First-principles data

formula	space group	case	theory	remark	result	experiment
Cu$_3$Au	Pmmm, orthorhombic	-	HSE06	-	theoretical band gap 0.0 eV	Cu3Au (Fm-3m): band gap 0 eV (a metal, no gap)
Ba2Ag4BiAs3	P-4m2	neutral Kr interstitial, 30-atom cell	r2SCAN	-	density of states within about 0.4 eV of the Fermi level 0.245 states/eV per atom	-
Ni$_2$Ir$_8$V	C2/m, monoclinic	(100) surface plane, 6.5 Å thick film	PBEsol	-	work function 4.9 eV	-
CaSr$_{11}$	P4/mmm, tetragonal	Sr$_\text{i}$[0] center, Sr-rich environment, 24 atoms per supercell	SCAN+rVV10	doubtful: it includes the strain energy of another functional's geometry	defect formation energy 2.0 eV	-
CsLaPbF6	P321	-	r2SCAN	doubtful	hole mass (harmonic mean over directions) 4.130 m_e	-
Cr$_3$Sn$_2$Se$_8$	C2/m, monoclinic	-	PBEsol+DMFT	-	largest lasting moment of a d shell in the paramagnet 3.607 μB; largest instantaneous moment of a d shell 3.786 μB	-
Al$_2$O$_3$	P2$_1$/c, monoclinic	(010) surface plane, 18.0 Å thick film	HSE06	-	electron affinity 3.5 eV	Al2O3 (phase not stated): electron affinity 1 eV
Zn$_4$CdS$_5$	Cm, monoclinic	Cd$_\text{i}$[0] center, vs. pure elements, 30 atoms/cell	LDA	doubtful: it includes the strain energy of another functional's geometry	defect formation energy 3.0 eV	-
Ti6N2O	P-31m	Bi substituting for Ti, 16.7% Bi	LDA+U	-	density of states within about 0.4 eV of the Fermi level 0.478 states/eV per atom	-
BiTa$_3$K$_3$CsO$_{12}$	R-3m, rhombohedral	-	MACE-MPA-0 (machine-learned potential)	-	elastic Debye temperature 502.8 K	-
OsRb$_2$F$_2$Br$_4$	C2/m, monoclinic	-	r2SCAN+D3(BJ)-ATM	-	largest spin moment on one atom 1.135 μB	-
M-NbYO$_4$	-	Mo$_\text{Y}$ center, 1/4 substitution	r2SCAN0	-	theoretical gap between filled and empty levels 3.866 eV; net spin moment of the cell 3 μB	-
BiNbZr$_2$	P4/mmm, tetragonal	(110) surface plane, 10.4 Å thick film	AM05	-	density of states within about 0.2 eV of the Fermi level 0.867 states/eV per atom	-
Mn$_7$P$_4$	P-6m2, hexagonal	-	BEEF-vdW	-	net moment 1.4 μB per atom	-
RhSn4	Ccce	-	HSE06	-	theoretical band gap 0.0 eV	-
CoNaK$_2$N$_6$O$_{12}$	Fm-3, cubic	H$_\text{i}$[0] center, 44 atoms per supercell	r2SCAN	-	net spin moment of the cell 1 μB; largest spin moment on one atom 0.245 μB	-
Bi$_2$MnS$_4$	I4$_1$/amd, tetragonal	Ag$_\text{Mn}$ center, 1/4 substitution	PBEsol	-	net spin moment of the cell 4 μB; largest spin moment on one atom 3.984 μB	-
Ca6RhPt	Amm2	neutral Ca vacancy (site 1 of 4), 24-atom cell, from the pure elements	r2SCAN+SOC	doubtful: it includes the strain energy of another functional's geometry	defect formation energy 2.1 eV	-
V$_2$BaF$_6$	P-31m, trigonal	(11-20) surface plane, 11.0 Å thick film	r2SCAN	not the ground state	ionization potential 3.3 eV	-
AlTi$_4$SiN$_2$	P-6m2, hexagonal	(11-20) surface plane, 7.4 Å thick film	r2SCAN	-	surface energy 2.3 J/m²	-
SnInCu	F-43m, cubic	(110) surface plane, 13.4 Å thick film	r2SCAN	-	density of states within about 0.2 eV of the Fermi level 0.298 states/eV per atom	-
Zr4AlC2Sb	P-6m2	(11-20) surface, 8.3 Å film	r2SCAN+SOC	doubtful: it includes the strain energy of another functional's geometry	surface energy 1.8 J/m²	-
In$_2$CuCa	Cmcm, orthorhombic	(010) surface plane, 16.0 Å thick film	r2SCAN	-	theoretical band gap 0.0 eV	-
AuMgF$_5$	P-1, triclinic	Mg$_\text{i}$[0] center, 28 atoms per supercell	HISS	doubtful	theoretical widest gap near the Fermi level 2.878 eV	-